Calculated properties

r2SCAN+rVV10 run on Sr3MnTe4 (R-3m, rhombohedral) finished: net moment = 0.00 μB per atom
r²SCAN run on ScAg3 (Pm-3m) finished: net moment = 0.00 μB per atom
r²SCAN run on Cs3LiGe4 (Cmcm, orthorhombic) finished: net moment = 0.00 μB per atom
PBE+D3 run on N2S4O4 (P1, triclinic) finished: net moment = 0.00 μB per atom